Calculated properties

At the rev-vdW-DF2//r2SCAN+rVV10 level, the reaction MoO2Cl2 → MoO2Cl* + Cl* at a full inhibitor layer of trichloro(propyl)silane (bound by Si(nPr)Cl3 → SiC3H7* + 3 Cl*; 2.0 per nm²) on clean molybdenum (110) surface (1.54 nm² cell) (remark: not checked against measurements; the inhibitors move aside, over an unknown barrier; the top may be a constrained point on the way into the layer) shows an ETS relative to the separated reactants of -0.53 eV. At the r2SCAN+rVV10 level, wurtzite AlN with Sr on 4.17% of the cation sites and Ge on 4.17% of the cation sites (stress-free, one quasi-random Al44Sr2Ge2N48 cell) shows a volume per cation of 21.45 Å^3, a c/a axial ratio of 1.603 and a u_avg (wurtzite internal parameter) of 0.3819. At the DFT-r2SCAN level, a Ga atom (bonded to 4 O; 3.09 Å from the defect) at an O vacancy holding two H (charge 0; as two H on metals; the missing O was bonded to 1 In, 1 Ga and 1 Zn; nearest metals Zn at 2.6 Å, In at 2.6 Å, Ga at 2.7 Å, Zn at 2.9 Å and Zn at 3.2 Å) in underdense amorphous InGaZnO₄ of density 5.53 g/cm³ (remark: not checked against measurements; a learned potential made the glass; with the core hole its sign may differ) shows an initial-state chemical shift of the Ga 1s binding energy from its mean in the defect-free film of -0.31 eV and an initial-state chemical shift of the Ga 1s XPS binding energy from the same atom's defect-free value of -0.15 eV. According to ωB97M-V/SMD//B3LYP-D4 with 12 explicit outer waters plus a DLPNO-CCSD(T) correction found without them, the aqueous ligand substitution [BiCl₄(H₂O)₂]⁻ + Cl⁻ → [BiCl₅(H₂O)]²⁻ + H₂O (remark: the same calculation in ωB97M-V/SMD missed its lab check; the method's mean absolute error on like measurements is 2.3 log units; a species may have a lower form) has a log10 K_assoc at T = 25 °C of -0.4. According to ωB97M-V//ωB97X-D3(BJ), the gas-phase dissociative ionization e⁻ + SiH2(tBu) → SiH(tBu) + H⁺ + 2 e⁻ (remark: not checked against measurements) has a minimum energy thermochemically required for the reaction at 0 K of 16.20 eV. According to rev-vdW-DF2, SiH₄(ads) on CoSi₂(111) (Si-term., 3.6 CO/nm² preadsorbed) (1.12 nm² cell) has a Si–H bond length in the adsorbate of 1.49 Å. According to r2SCAN on HSE06 geometries, C(B) in zinc-blende boron nitride (charge 0, spin 1/2, about C3v symmetry, nucleus: B with 4 N at 1.55 to 1.60 Å, 2.56 Å from the atom with the most spin, mean of 6 alike) (remark: this charge is never the stable one; in a test radical the isotropic part was over 25% off the all-electron value) has a ¹¹B isotropic HFCC of 5.80 MHz and a dipolar hyperfine coupling T of ¹¹B (A∥ = a_iso + 2T) of 1.17 MHz. At the r2SCAN+rVV10 level, the reaction O-H* + MoOF4 → O-MoOF3* + HF at a full inhibitor layer of (dimethylamino)trimethylsilane (bound by SiMe3(NMe2) + H* → SiC3H9* + C2H7N; 2.8 per nm²), less one molecule per cell, on amorphous SiO2 with 4.1 OH per nm² (1.45 nm² cell) (remark: not checked against measurements; one patch of a glass that a learned potential made; the slab has a lower form) shows an ETS relative to the separated reactants of 0.16 eV, a reaction barrier from the adsorbed state of 1.00 eV, a ΔE‡ shift of the TS level by the inhibitor (inhibited − uninhibited, best site on each) of 0.75 eV, a ΔEr for forming the adsorbed products from the non-interacting reactants of -0.63 eV and a net reaction energy with reactants and products at infinite separation of 0.15 eV. According to DFT (LDA), TiO₂ (anatase, 16 f.u.) with Ca on 1 of the Ti sites and F on 2 of the O sites (lowest arrangement found, stress-free, space group P-4m2) (remark: not checked against measurements) has a theoretical energy band gap of 2.16 eV. At the rev-vdW-DF2 level, the decomposition SiHF₂* → SiF₂* + H* over Ni-terminated δ-Ni₂Si(100), indexed with b < a < c (remark: this method missed its lab check; the top lies below the separated reactants or products) shows a reaction barrier measured from the adsorbed reactant of 0.28 eV. According to CCSD(T)//PBE0-D3(BJ), the gas-phase reaction TaBr5 + HF → TaFBr4 + HBr has a reaction enthalpy at 298 K of -28.9 kJ mol⁻¹. According to r2SCAN+rVV10//rev-vdW-DF2, the reaction Ru(EtCp)2* → Ru(EtCp)* + (EtCp)* on Ru(10-11) (remark: the same calculation in rev-vdW-DF2 missed its lab check; the saddle is mainly another motion than the bond's breaking) has a reaction barrier measured from the adsorbed reactant of 1.42 eV and a TS energy vs. gas-phase reactant of -0.65 eV. At the PBEsol on r2SCAN+rVV10 geometries level, a free-standing (100) film of 8 cation layers cut from α-PbO2-type (Pbcn) GeO2 (indexed on a 4.3 × 5.3 × 4.8 Å cell, bare) (remark: not checked against measurements) shows an E_surf (mean of both faces) of 1.63 J m-2, a total energy referenced to the bulk rutile structure (space group P42/mnm) of 421.7 meV per cation, a bulk transformation energy from rutile (P42/mnm) to the polymorph from which the slab was cut of 98.0 meV per cation and a magnitude of the vacuum potential step across the slab of 0.00 eV. At the optB88-vdW//rev-vdW-DF2 level, Rh(CH2CHCH2)(CH2CHCH) adsorbed on Rh(111) (remark: the same calculation in rev-vdW-DF2 missed its lab check) shows a reaction energy of formation from solid rhodium, gaseous CH₄ and gaseous H₂ of 4.92 eV. According to r2SCAN+rVV10, centrosymmetric orthorhombic (Pbcn) HfO₂ with In dopants on 6.25% and Ta dopants on 6.25% of the metal sites (stress-free, one quasi-random Hf28In2Ta2O64 cell) has an effective coordination number (ECN) of In of 5.9, a d_mean(In), bond length of 2.149 Å, an effective coordination number (ECN) of Hf of 5.8, a d_mean(Hf), bond length of 2.079 Å, an effective coordination number (ECN) of Ta of 5.7 and a d_mean(Ta), bond length of 1.987 Å. At the optB88-vdW//rev-vdW-DF2 level, adsorbed CH₃CH₂OH on Cu(111) (remark: the same calculation in rev-vdW-DF2 missed its lab check) shows an energy of adsorption (negative = exothermic) of -0.55 eV and an E_form (ref. CH₄(g), H₂O(g), H₂(g)) of 1.09 eV. According to B3LYP-D4/C-PCM with no outer waters, [Cu(OH)₂(H₂O)₃] in aqueous solution (square pyramidal, doublet) has an oxygen–hydrogen bond length for the most positive hydrogen of 0.971 Å, a ZPVE of 254.4 kJ mol⁻¹ and a CN_Cu of 5. At the harmonic transition-state theory on optB88-vdW//rev-vdW-DF2 level, the reaction CH3CH* → CH3* + CH* on Al/Ir-terminated IrAl(110) (remark: the same calculation in rev-vdW-DF2 missed its lab check on barriers) shows a log10 of the forward rate constant in s⁻¹ at 200 °C of 0.2, a log10 of the forward rate constant in s⁻¹ at 300 °C of 2.5, a log10 of the forward rate constant in s⁻¹ at 400 °C of 4.1 and a log10 of the reverse rate constant in s⁻¹ at 300 °C, per site at unit coverages of 3.6. According to ωB97M-V//ωB97X-D3(BJ), gaseous AlF2 (name: aluminium difluoride) (remark: not checked against measurements) has an ionisation energy (vertical) of 9.45 eV, an EA_vert of 1.80 eV, an adiabatic electron affinity EA_ad of 2.08 eV and a VDE of the anion of 2.37 eV. At the B2GP-PLYP-D3(BJ)//ωB97X-D3(BJ) level, the electron-induced heterolytic cleavage GeFCl₃ → GeCl₃⁺ + F⁻ in the gas phase (remark: not checked against measurements) shows a minimum energy thermochemically required for the reaction at 0 K of 10.19 eV. At the DFT-r2SCAN level, an O atom (bonded to 2 In and 2 Ga; 3.09 Å from the defect) at an O vacancy holding one H (charge +1; as H on metal; the missing O was bonded to 3 In and 1 Ga; nearest metals Ga at 1.7 Å, In at 2.2 Å, In at 2.5 Å, Ga at 3.3 Å and In at 3.4 Å) in a-InGaO (In:Ga = 3:1) (remark: not checked against measurements; a learned potential made the glass; without the cell's charged background, about 0.2 eV higher per unit of positive charge; with the core hole its sign may differ) shows an initial-state chemical shift of the O 1s binding energy from its mean in the defect-free film of 0.75 eV and an initial-state chemical shift of the O 1s XPS binding energy from the same atom's defect-free value of 0.03 eV. At the transition-state theory on optB88-vdW//r2SCAN+rVV10 level, the reaction MoCp2H2 → MoH2(C5H5)* + C5H5* (MoCp2H2 = bis(cyclopentadienyl)dihydridomolybdenum) on clean TiN(100) surface (1.16 nm² cell, gas at 10 Pa) (remark: r2SCAN+rVV10 missed its lab check on sticking probabilities; a higher saddle may lie on the way; crowded by its periodic images) shows a base-10 logarithm of the reverse rate coefficient in s⁻¹ at 250 °C of 10.4. At the PBE0-D3(BJ)//ωB97X-D3(BJ) level, the gas-phase dissociative ionization e⁻ + SnH3(OiPr) → SnH2(OiPr) + H⁺ + 2 e⁻ (remark: not checked against measurements) shows a minimum energy thermochemically required for the reaction at 0 K of 16.62 eV. At the rev-vdW-DF2 level, SiH₃(ads) on Si-precovered Ir(111) with an Si areal density of 7.8 × 10^14 cm⁻² (1.03 nm² cell) (remark: this method missed its lab check on clean surfaces) shows a ΔEf [SiH₄(g)/H₂(g) reference] of -0.76 eV.